Calculated properties

Hf$_5$Zr (space group P$\bar{6}$2m, no. 189) by r2SCAN => permittivity at 633 nm (ε1) 2.6, permittivity at 633 nm (ε2) 29
Y$_5$Bi$_4$As (space group I4/mmm, no. 139) by r2SCAN+rVV10 => permittivity at 633 nm (ε1) 9.2, permittivity at 633 nm (ε2) 12
ScPt3 (space group P63/mmc) by r2SCAN => permittivity at 633 nm (ε1) 15, permittivity at 633 nm (ε2) 22
Hf$_4$VBi$_2$ (space group I4/mcm, no. 140) by r2SCAN => permittivity at 633 nm (ε1) 15, permittivity at 633 nm (ε2) 25
BaZnAl (space group P$\bar{6}$m2, no. 187) by r2SCAN => permittivity at 633 nm (ε1) -6.4, permittivity at 633 nm (ε2) 6.7
ordered YHf$_{0.5}$Zr$_{0.5}$P$_2$ (space group P2/m, no. 10) by r2SCAN => permittivity at 633 nm (ε1) 5.3, permittivity at 633 nm (ε2) 6.9
La$_2$Y$_2$CBi$_2$ (space group I4/mmm, no. 139) by r2SCAN+rVV10 => permittivity at 633 nm (ε1) 8.2, permittivity at 633 nm (ε2) 7.7
La$_4$SiTe$_3$ (space group I4/mmm, no. 139) by r2SCAN+rVV10 => permittivity at 633 nm (ε1) 4.9, permittivity at 633 nm (ε2) 7.0